First-principles data

| formula | space group | functional | density of states within about 0.4 eV of the Fermi level [states/eV per atom] |
|---|---|---|---|
| In2Al6N5As3 | #156 | rSCAN | 0.142 |